Calculated properties

r²SCAN+rVV10 run on shorted parallel-plate capacitor made of (0001)-oriented WZ Al0.75Y0.25N and (111)-oriented, silicon-terminated CoSi2 electrodes, 8 cation planes thick, ordered alloy with zigzag chains of the rarer cation, fluorite-type CoSi2 strained to fit the film, abrupt single-domain model, at the interface that the polarization points toward (remark: not checked against measurements; an electrode reconstructed) finished: areal density of Y(film)–Si(electrode) contacts = 10.7 per nm², smallest interatomic separation between film-side Y and electrode-side Si = 2.99 Å, mean contact distance d(Y_film–Si_electrode) = 3.14 Å, areal density of Y(film)–Co(electrode) contacts = 8.1 per nm², smallest interatomic separation between film-side Y and electrode-side Co = 3.32 Å, mean contact distance d(Y_film–Co_electrode) = 3.35 Å